First-principles data

Crystal & Space group & System & Functional & Remark & Overall reaction energy per atom removed [eV] \\
\hline
CaF2 in its bulk form & Fm-3m & etch reaction CaF2(s) + HNMe2(g) → CaF(NMe2)(g) + HF(g) & HSE06-D3(BJ)//r2SCAN+rVV10 & only r2SCAN+rVV10 has a lab check's verdict & 6.18 \\
(10-14) facet of MnCl2 & - & reaction Mn* + 2 Cl* + 2 CH3CN(g) → Mn vacancy + MnCl2(CH3CN)2(g) at a top Mn atom (originally bonded to 5 Cl), cell area 1.58 nm² & rev-vdW-DF2//r2SCAN+rVV10 & not checked against measurements & 0.86 \\
GaF3(01-12) with one added GaF3 unit & - & reaction Ga* + 3 F* + 2 SiI4(g) → GaFI2(g) + 2 SiFI3(g) at the added Ga atom (originally bonded to 6 F), 2.01 nm² cell & RPBE//r2SCAN+rVV10 & r2SCAN+rVV10 missed its lab check on which materials etch & -1.21 \\
AlF3 in its bulk form & R-3c & etch reaction AlF3(s) + 2 PEt3(g) → AlF3(PEt3)2(g) & HSE06-D3(BJ)//r2SCAN+rVV10 & only r2SCAN+rVV10 has a lab check's verdict & 0.71 \\
MgO in its bulk form & Fm-3m & etch reaction MgO(s) + 2 HCl(g) + N2H4(g) → MgCl2(N2H4)(g) + H2O(g) & r2SCAN+rVV10 & - & 0.11 \\
fluorinated α-Al2O3(0001), with 10.2 F per nm² & - & reaction Al* + 3 F* + Al(CH3)3(g) → Al vacancy + AlF2(CH3)(g) + AlF(CH3)2(g) at a top Al atom (originally bonded to 3 F and 3 O), in a rebuilt form of the surface, 1.37 nm² cell & rev-vdW-DF2//r2SCAN+rVV10 & r2SCAN+rVV10 missed its lab check on which materials etch; the surface has many rebuilt forms, and lower ones may exist & 3.65 \\
SnF4 in its bulk form & I4/mmm & etch reaction SnF4(s) + CH3COOH(g) → SnF3(CH3COO)(g) + HF(g) & ωB97M-V//r2SCAN+rVV10 & only r2SCAN+rVV10 has a lab check's verdict & 1.66 \\
HfF4(-111) & - & reaction Hf* + 4 F* + 3 HCl(g) → Hf vacancy + HfFCl3(g) + 3 HF(g) at a top Hf atom (originally bonded to 6 F), 1.78 nm² cell & RPBE//r2SCAN+rVV10 & r2SCAN+rVV10 missed its lab check on which materials etch & 1.82 \\